{"formula": "ZrMo2SiC4", "sg": "P3m1, #156", "case": "(11-20)-oriented surface, slab thickness = 6.8 Å", "xc": "hybrid DFT (HSE06)", "remark": "doubtful: it includes the strain energy of another functional's geometry", "surface energy [J/m2]": 2.1}
{"formula": "TbAl2Ge2", "sg": "P-3m1, #164", "xc": "DFT (r2SCAN)", "magnetic moment [μB/atom]": 1.2}
{"formula": "Y2ZrInC", "sg": "P4/mmm", "case": "Cd substituting for In, 1 in 6", "xc": "DFT (PBEsol)", "density of states within about 0.4 eV of the Fermi level [states/eV per atom]": 0.476}
{"formula": "ZnHfO3", "sg": "R3c, #161", "xc": "DFT (PBEsol)", "electron effective mass [m_e]": 0.39}
{"formula": "Sn3SiGe4", "sg": "Amm2", "case": "neutral Ge vacancy (site 3 of 3), 32-atom cell, from the pure elements", "xc": "SevenNet-0 (machine-learned potential)", "formation energy [eV]": 0.8}
{"formula": "V6AlSn", "sg": "Pm-3, #200", "case": "point defect Va_{Sn}^×, 32-atom supercell, referenced to the pure elements", "xc": "DFT (PBEsol)", "formation energy [eV]": 3.8}
{"formula": "CdHgZn2Te4", "sg": "Cm", "xc": "Stillinger-Weber (force field)", "shear modulus (Hill average) [GPa]": 18.60, "Young's modulus (Hill average) [GPa]": 49.39, "Poisson's ratio (Hill average)": 0.328, "longitudinal speed of sound in a polycrystal [km/s]": 3.371, "transverse speed of sound in a polycrystal [km/s]": 1.706, "elastic Debye temperature [K]": 181.2}
{"formula": "WTaMoRu5", "sg": "Cm, #8", "xc": "DFT (r2SCAN)", "volume [Å³/atom]": 15}
{"formula": "Li2TaNbO6", "sg": "P4mm", "case": "W substituting for Nb, 1 in 4", "xc": "r2SCAN+D3(BJ)-ATM", "theoretical widest gap near the Fermi level [eV]": 2.318, "theoretical gap between filled and empty levels [eV]": 0.000}
{"formula": "HfWN", "sg": "P3m1", "case": "(11-20) surface, 7.8 Å film", "xc": "PET-OMat-S (machine-learned potential)", "surface energy [J/m2]": 2.1}
{"formula": "Hf4ZrC5", "sg": "I4/m", "xc": "DFT (r2SCAN)", "lattice constant a [Å]": 7.360, "lattice constant c [Å]": 4.655, "density [g/cm³]": 11.40, "mean distance to the nearest neighbour [Å]": 2.318, "shortest distance between two atoms [Å]": 2.315}
{"formula": "V3Cr3Pd2", "sg": "R32", "xc": "PBEsol+DMFT", "largest lasting moment of a d shell in the paramagnet [μB]": 0.938, "largest instantaneous moment of a d shell [μB]": 2.269, "mass enhancement of the quasiparticles": 1.669}
{"formula": "wurtz-kesterite Ag2ZnSiS4", "case": "point defect In_{Zn}, 1 out of 4", "xc": "r2SCAN+D4", "net spin moment of the cell [μB]": 1, "largest spin moment on one atom [μB]": 0.225}
{"formula": "BiAs3Se6", "sg": "P21/m", "case": "Sb substituting for Se (site 2 of 6), 1 in 24", "xc": "hybrid DFT (HSE06)", "remark": "doubtful", "theoretical widest gap near the Fermi level [eV]": 0.856}
{"formula": "Ti4GaGe7", "sg": "C2", "case": "neutral Ti vacancy (next to 10 Ge), 48-atom cell", "xc": "GAM", "density of states within about 0.4 eV of the Fermi level [states/eV per atom]": 0.340}
{"formula": "CrRh2Pt3", "sg": "Cm, #8", "xc": "PBEsol+DMFT", "theoretical band gap [eV]": 0.0}
{"formula": "ordered Hg0.4Zn0.6Se", "sg": "Cm, #8", "xc": "B3LYP+SOC", "theoretical widest gap near the Fermi level [eV]": 1.246, "theoretical gap between filled and empty levels [eV]": 1.246}
{"formula": "In7AlSb8", "sg": "Amm2", "xc": "hybrid DFT (HSE06)", "theoretical widest gap near the Fermi level [eV]": 0.492, "theoretical gap between filled and empty levels [eV]": 0.492}
{"formula": "Te", "sg": "Pm-3m, #221", "case": "point defect In_{Te}, 1 out of 64", "xc": "rev-vdW-DF2", "remark": "doubtful: it includes the strain energy of another functional's geometry", "substitution energy [eV]": -0.7}
{"formula": "Li4Mn2Br7Cl", "sg": "Imm2", "case": "far pair", "xc": "HSEsol", "remark": "doubtful: it includes the strain energy of another functional's geometry", "interaction energy of the pair (negative for attraction) [eV]": -0.002}
{"formula": "BeCu2I4", "sg": "I-42m, #121", "case": "point defect Mg_{Cu}, 1 out of 10", "xc": "DFT (PBEsol)", "net spin moment of the cell [μB]": 0.926, "largest spin moment on one atom [μB]": 0.325}
{"formula": "Sr2Sb2Te", "sg": "I4/mmm, #139", "case": "(100)-oriented surface, slab thickness = 6.4 Å", "xc": "DFT (r2SCAN)", "work function [eV]": 3.8}
{"formula": "Ga4AlSb5", "sg": "I-4m2", "case": "Ge substituting for Sb (site 1 of 3), 1 in 15", "xc": "hybrid DFT (HSE06)", "substitution energy [eV]": 1.1}
{"formula": "Sc3Co2Al4", "sg": "P-6, #174", "case": "point defect Al_{Sc}^×, 27 atoms/cell", "xc": "hybrid DFT (HSE06)", "density of states within about 0.4 eV of the Fermi level [states/eV per atom]": 0.331, "spin polarisation near the Fermi level [%]": -3.06, "net spin moment of the cell [μB]": 2.385, "largest spin moment on one atom [μB]": 1.327}
{"formula": "SnGe2", "sg": "C2/m, #12", "xc": "PET-MAD-S 1.6 (machine-learned potential)", "formation energy [eV/atom]": 0.0}
{"formula": "PbCdSnS3", "sg": "P3m1, #156", "case": "(11-20)-oriented surface, slab thickness = 8.1 Å", "xc": "MS0", "electron affinity [eV]": 3.2}
{"formula": "SrZnAsF", "case": "(100) thin film, ≈8 Å thick, As → Bi substitution at the outermost As sites", "xc": "HSEsol", "ionization potential [eV]": 3.1}
{"formula": "NaRuBi2O6", "sg": "P21/c, #14", "case": "(001)-oriented surface, slab thickness = 16.0 Å", "xc": "hybrid DFT (HSE06)", "remark": "not the ground state; doubtful: two programs disagree under PBEsol", "magnetic moment [μB/atom]": 0.3}
{"formula": "GeBi2Te4", "sg": "R-3m, #166", "case": "point defect K_{Bi}, 1 out of 8", "xc": "rVV10", "substitution energy [eV]": -0.1}
{"formula": "BaYBi", "sg": "I4/mmm, #139", "case": "(100)-oriented surface, slab thickness = 4.9 Å", "xc": "DFT-LDA", "density of states within about 0.2 eV of the Fermi level [states/eV per atom]": 1.956}
{"formula": "TiRuSi", "sg": "Pnma, #62", "xc": "MS1", "density of states within about 0.4 eV of the Fermi level [states/eV per atom]": 0.406}
{"formula": "TiPo", "sg": "P63/mmc, #194", "case": "(10-10)-oriented surface, slab thickness = 9.7 Å", "xc": "DFT (PBEsol)", "surface energy [J/m2]": 0.7}